diopside (CaMgO6Si2) (C2/c, #15), hydrogen interstitial defect
functional: HSE06
ε(+/-) − E_v: 4.79 eV
E_c − ε(+/-): 2.22 eV

BiO3Y3 (C2/m, #12), chlorine incorporated on the oxygen sublattice, atomic position 4i: 0.06, 0, 0.19
functional: HSE06
ε(+/0) − E_v: 0.30 eV
E_c − ε(+/0): 0.41 eV
ε(0/-) − E_v: 0.37 eV
E_c − ε(0/-): 0.34 eV

AgAl2CuSe4 (I-42m, #121), nitrogen incorporated on the selenium sublattice
functional: HSE06
remark: further charges may be stable
ε(0/-) − E_v: 0.30 eV
E_c − ε(0/-): 1.44 eV

Cs4H10Mg3 (Cmce, #64), copper interstitial defect
functional: r²SCAN with HSE06 band edges
remark: further charges may be stable
ε(0/-) − E_v: 3.55 eV
E_c − ε(0/-): 0.72 eV

La5Li5N12Si4 (P-4b2, #117), silicon vacancy
functional: r²SCAN with HSE06 band edges
ε(2+/+) − E_v: 1.66 eV
E_c − ε(2+/+): 1.88 eV
ε(-/2-) − E_v: 2.18 eV
E_c − ε(-/2-): 1.36 eV
ε(2-/4-) − E_v: 2.20 eV
E_c − ε(2-/4-): 1.34 eV

Al3N4Sc (Cm, #8), scandium vacancy
functional: r²SCAN with HSE06 band edges
remark: further charges may be stable
ε(-/2-) − E_v: 2.68 eV
E_c − ε(-/2-): 2.35 eV
ε(2-/3-) − E_v: 3.18 eV
E_c − ε(2-/3-): 1.85 eV

HfO4Si (I4_1/amd, #141), antisite silicon on the hafnium sublattice
functional: HSE06
ε(+/0) − E_v: 0.61 eV
E_c − ε(+/0): 6.63 eV
ε(0/-) − E_v: 5.20 eV
E_c − ε(0/-): 2.04 eV
ε(-/2-) − E_v: 5.39 eV
E_c − ε(-/2-): 1.85 eV

AsSiTe3 (R-3, #148), nitrogen incorporated on the tellurium sublattice
functional: HSE06
ε(0/-) − E_v: 0.00 eV
E_c − ε(0/-): 1.03 eV

BiIO4 (Pca2_1, #29), bismuth self-interstitial
functional: HSE06
ε(3+/+) − E_v: 1.91 eV
E_c − ε(3+/+): 1.63 eV
ε(+/-) − E_v: 1.93 eV
E_c − ε(+/-): 1.62 eV

tetragonal scheelite BiO4V (I4_1/a, #88), hydrogen interstitial defect
functional: HSE06
ε(+/0) − E_v: 2.08 eV
E_c − ε(+/0): 1.20 eV

pyrochlore O7Sc2Si2, cerium incorporated on the scandium sublattice
functional: HSE06
ε(+/0) − E_v: 2.96 eV
E_c − ε(+/0): 2.72 eV

GeN6Sr7 (Pbcn, #60), germanium self-interstitial
functional: DD-RSH-CAM
ε(4+/2+) − E_v: 0.79 eV
E_c − ε(4+/2+): 1.72 eV
ε(2+/+) − E_v: 1.59 eV
E_c − ε(2+/+): 0.92 eV

Ba2MgB6O12 (R-3), Be on B's site
functional: r²SCAN with HSE06 band edges
remark: further charges may be stable
ε(0/-) − E_v: 1.70 eV
E_c − ε(0/-): 5.49 eV

InS3Si (C2/m, #12), sulfur vacancy, atomic position 4i: 0.43, 0, 0.74
functional: DD-RSH-CAM
ε(0/-) − E_v: 1.87 eV
E_c − ε(0/-): 0.74 eV
ε(-/2-) − E_v: 2.12 eV
E_c − ε(-/2-): 0.49 eV

BBi3O9Te (P6_3, #173), fluorine incorporated on the oxygen sublattice, multiplicity 6, Wyckoff letter c, fractional position 0.21, 0.75, 0.34
functional: r²SCAN with HSE06 band edges
ε(+/-) − E_v: 2.57 eV
E_c − ε(+/-): 1.46 eV

CuInMg2S4 (I-42m, #121), nickel incorporated on the magnesium sublattice
functional: DD-RSH-CAM
ε(2+/0) − E_v: 1.34 eV
E_c − ε(2+/0): 1.99 eV

Ba2O3Zn (C2/c, #15), oxygen self-interstitial
functional: r²SCAN with HSE06 band edges
remark: further charges may be stable
ε(0/-) − E_v: 2.10 eV
E_c − ε(0/-): 2.31 eV
ε(-/2-) − E_v: 2.21 eV
E_c − ε(-/2-): 2.19 eV

chalcopyrite As2GeMg, carbon incorporated on the arsenic sublattice
functional: r²SCAN with HSE06 band edges
ε(0/-) − E_v: 0.03 eV
E_c − ε(0/-): 1.48 eV

Cd2HgSeTe2 (Cmc2_1, #36), tellurium vacancy
functional: r²SCAN+rVV10 with HSE06 band edges
remark: further charges may be stable
ε(2+/0) − E_v: 0.44 eV
E_c − ε(2+/0): 0.57 eV

BiIn2GaS6 (P21/m), interstitial H
functional: HSE06
ε(+/-) − E_v: 1.96 eV
E_c − ε(+/-): 0.76 eV

Cu2MoS4 (P-42m, #111), chlorine incorporated on the sulfur sublattice
functional: DD-RSH-CAM
ε(+/0) − E_v: 1.08 eV
E_c − ε(+/0): 1.19 eV

Bi25GaO39 (P1), F on O's site, site 1a at 0.97 0.59 0.1
functional: r²SCAN with HSE06 band edges
ε(+/-) − E_v: 3.02 eV
E_c − ε(+/-): 0.41 eV

Ge4S3Se (P-1, #2), gallium incorporated on the germanium sublattice, atomic position 2i: 0.38, 0.25, 0.88
functional: DD-RSH-CAM
ε(+/0) − E_v: 0.38 eV
E_c − ε(+/0): 1.24 eV
ε(0/-) − E_v: 0.57 eV
E_c − ε(0/-): 1.05 eV

Mg3O6Te (R3, #146), fluorine incorporated on the oxygen sublattice, Wyckoff position 9b at (0.05, 0.37, 0.28)
functional: HSE06
ε(+/0) − E_v: 3.83 eV
E_c − ε(+/0): 1.21 eV
ε(0/-) − E_v: 4.08 eV
E_c − ε(0/-): 0.96 eV